Calculated properties

PBE predicts that hexagonal InScS3 in P6_3/mmc has a lowest zone-center optical phonon frequency (negative if imaginary) of 40.84 cm-1.